Calculated properties

1. monoclinic CsAg$_{2}$AuS$_{2}$ (space group C2/m): r2SCAN+rVV10 m$_{h}$* along b 0.40 m_0, effective mass of holes in the [101] direction 0.51 m_0, m$_{h}$ at 26° to [001] 1.3 m_0
2. tetragonal CuAlSnSe$_{4}$ (space group I-4): r2SCAN+rVV10 ab-plane hole mass 1.1 m_0, hole effective mass along [001] 0.92 m_0
3. CdZnS2 (space group P3m1): DFT (r2SCAN) ab-plane hole mass 0.97 m_0, hole effective mass along [001] 1.9 m_0
4. C2H2K2N8O5 (space group Pnna): r2SCAN+rVV10 m$_{h}$* along b 24 m_0, a-axis hole mass m$_{h}$,a 24 m_0, hole effective mass along [001] 31 m_0
5. monoclinic Li$_{2}$BaP$_{2}$O$_{7}$ (space group C2/c): DFT (r2SCAN) hole mass m$_{h}$ at 4 degrees from [101] 4.0 m_0, hole eff. mass (31° from a) 6.6 m_0
6. monoclinic Nb$_{3}$O$_{5}$ (space group Cc): DFT (r2SCAN) m$_{h}$ at 2° to [001] 3.2 m_0, m$_{h}$* along b 3.6 m_0, hole effective mass at 2° from the a* axis 6.5 m_0
7. Mg4MnO5 (space group C2/m): r2SCAN+U m$_{h}$* (18° from c*) 2.6 m_0, m$_{h}$* along b 3.2 m_0, hole eff. mass (18° from a) 12 m_0
8. Ba2ReO5(OH) (space group Cm): DFT (r2SCAN) m$_{h}$* along b 3.5 m_0, m$_{h}$* (2° from c*) 3.7 m_0, hole eff. mass (2° from a) 20 m_0
9. brannerite-type CdV$_{2}$O$_{6}$: DFT (r2SCAN) hole eff. mass (12° from a) 0.90 m_0, m$_{h}$* (12° from c*) 1.1 m_0, m$_{h}$* along b 4.2 m_0
10. Cs2Ce3Br8 (space group P-1): r2SCAN+U hole eff. mass (5° from a) 1.9 m_0, effective mass of holes at 6° to the b-axis 6.2 m_0, m$_{h}$* (6° from c*) 25 m_0
11. orthorhombic Ba$_{3}$SiN$_{3}$H (space group Cmce): DFT (r2SCAN) a-axis hole mass m$_{h}$,a 0.80 m_0, hole effective mass along [001] 1.7 m_0, m$_{h}$* along b 36 m_0
12. Rb3Li2HgF9 (space group P-3m1): DFT (r2SCAN) ab-plane hole mass 4.1 m_0